{"formula": "the third transition state in the aqueous cleavage of the Ge-H bond of GeF3-H by HF2⁻", "case": "3 further explicit waters, etchant at 1 mol/L, associative path; at this point: Ge-H breaks and H transfer", "xc": "B3LYP-D4/C-PCM", "Ge–H(leaving group) distance [Å]": 1.857, "imaginary frequency magnitude [cm-1]": 426}
{"formula": "gaseous GeHI⁺", "case": "doublet, cation of: iodogermylene", "xc": "ωB97X-D3(BJ)", "d(Ge–H) [Å]": 1.560, "d(Ge–I) [Å]": 2.379, "H-Ge-I bond angle [deg]": 117}
{"formula": "transition state in the aqueous cleavage of the Ge-H bond of GeH(GeH3)2-H (a cluster model of germanium) by water (helped by F⁻)", "case": "3 further explicit waters, etchant at 1 mol/L, direct path with no adduct; at this point: Ge-O forms, Ge-H breaks and H transfer", "xc": "B3LYP-D4/C-PCM", "Ge–H(leaving group) distance [Å]": 1.975, "imaginary frequency magnitude [cm-1]": 325, "internuclear distance of the nascent Ge–O bond [Å]": 2.004, "attack angle relative to the bond to the leaving group [deg]": 177}
{"formula": "gas-phase proton-transfer reaction GeH₄ + HCl → GeH₃Cl + H₂", "xc": "ωB97X-D3(BJ)", "r(Ge–H) of the reacting bond in the first reactant [Å]": 1.53, "first-reactant Mayer bond order for the Ge–H bond that undergoes reaction": 0.96, "Hirshfeld partial charge on the Ge atom of the first reactant [e]": 0.24, "length of the reacting H–Cl bond in the second reactant [Å]": 1.28, "Mayer bond order of the reacting H-Cl bond in the second reactant": 0.99}
{"formula": "the second transition state in the aqueous cleavage of the Ge-H bond of Ge(OH)3-H by water", "case": "3 further explicit waters, in pure water, associative path; at this point: Ge-H breaks and H transfer", "xc": "B3LYP-D4/C-PCM", "Ge–H(leaving group) distance [Å]": 1.827, "imaginary frequency magnitude [cm-1]": 577}
{"formula": "gaseous GeH3I", "xc": "PBE0-D3(BJ)", "Ge-H bond length (central atom to ligand) [Å]": 1.522, "Ge-I bond length (central atom to ligand) [Å]": 2.515, "central Ge atomic charge from intrinsic atomic orbitals [e]": 0.39, "central-atom Ge charge from Bader charge analysis [e]": 1.33}
{"formula": "intermediate in the aqueous oxidation of the Ge-H bond of Ge(SiH3)F2-H (a cluster model of SiGe) by HO2⁻", "case": "3 further explicit waters, etchant at 1 mol/L, multistep oxidation; at this point: adduct", "xc": "B3LYP-D4/C-PCM", "Ge–H(leaving group) distance [Å]": 1.532, "length of the new Ge-O bond [Å]": 1.867, "angle between the newly formed bond and the leaving-group bond [deg]": 109}
{"formula": "gaseous GeH2F2", "case": "name: difluorogermane", "xc": "ωB97X-D3(BJ)", "Ge–H distance (center to ligand) [Å]": 1.524, "Ge–F distance (center to ligand) [Å]": 1.729, "F-Ge-F bond angle [deg]": 105, "F-Ge-H bond angle [deg]": 108, "H-Ge-H bond angle [deg]": 119}